* Al3Sc (space group Pm-3m), L12 structure, in tension along [210], other stresses relaxed: r²SCAN shortest Al-Al distance (among the unstrained crystal's neighbours, at the highest stress) 2.84 Å, longest Al-Al distance (among the unstrained crystal's neighbours, at the highest stress) 3.40 Å, shortest Al-Sc distance (among the unstrained crystal's neighbours, at the highest stress) 2.84 Å, longest Al-Sc distance (among the unstrained crystal's neighbours, at the highest stress) 3.40 Å